[LDA] ScFeC2 in Amm2, -0.8% equibiaxial strain in (001): net magnetic moment μ = 0.15 μB/atom
[r²SCAN] Nb3CrC2N2 in P3m1: net magnetic moment μ = 0.29 μB/atom
[WC] SmCo3B2 in P6/mmm: net magnetic moment μ = 0.80 μB/atom; vs lab value: saturation moment per atom = 0.0297 μB
[TM] LaMn3O4 in Pm-3n: net magnetic moment μ = 1.37 μB/atom
[BEEF-vdW] CoPd4 in I4/mmm, two-up, one-down spin sequence: net magnetic moment μ = 0.24 μB/atom
[r²SCAN] Zr2Cr2CN3 in Imm2, keeping the Zr2Mo2CN3 lattice: net magnetic moment μ = 0.35 μB/atom
[rVV10] MnFe7 in Fm-3m: net magnetic moment μ = 2.55 μB/atom
[MS-PBEl] Cr5Mo4Fe in P4/mmm: net magnetic moment μ = 0.18 μB/atom
[PBEsol+SOC] Cs2RhF6 in P-3m1: net magnetic moment μ = 0.09 μB/atom
[vdW-DF2] RuFe3Zn4 in P4/mmm: net magnetic moment μ = 0.96 μB/atom
[HSE06] melilite-type Sr2MnGe2OS6, moments aligned ferromagnetically: net magnetic moment μ = 0.42 μB/atom
[PBEsol+U+SOC] AmCl2 in P21/c: net magnetic moment μ = 2.24 μB/atom
[PBEsol] Ti2Cu3 in I4/mmm, +0.75% shear strain between [001] and [100]: net magnetic moment μ = 0.15 μB/atom
[HSEsol] EuPd2Si2 in P4/nmm: net magnetic moment μ = 1.41 μB/atom
[PBEsol] Ba4TiRuO8 in Cmmm, -1.5% strain along the [010] axis, no transverse cell relaxation: net magnetic moment μ = 0.14 μB/atom
[r²SCAN] MgMn2PbO6 in R3: net magnetic moment μ = 0.60 μB/atom
[PBEsol] MnIr2Al3 in P4/mmm, -3.6% equibiaxial strain in (110): net magnetic moment μ = 0.24 μB/atom
[r²SCAN] MnIrCoAl in P4/nmm: net magnetic moment μ = 1.18 μB/atom
[PBEsol] CoHgF2 in R-3m, parallel spins: net magnetic moment μ = 0.69 μB/atom
[vdW-DF2] In2VCl5Br in I4mm: net magnetic moment μ = 0.11 μB/atom
[HISS] Zr4CoSe8 in C2/m: net magnetic moment μ = 0.17 μB/atom
[LDA] MnFe3 in Pmma: net magnetic moment μ = 1.70 μB/atom
[PBEsol] Sr8RuPtO12 in R-3: net magnetic moment μ = 0.09 μB/atom
[HSE06] Fe5Co6In in Immm, +0.8% equibiaxial strain in (001): net magnetic moment μ = 2.08 μB/atom